{"formula": "As2O6Sr", "sg": "P63/mcm, no. 193", "case": "(10-10) surface, top layer a half layer of SrO2, then As, from the bulk band edges", "xc": "DFT-r2SCAN", "IP [eV]": 7.41}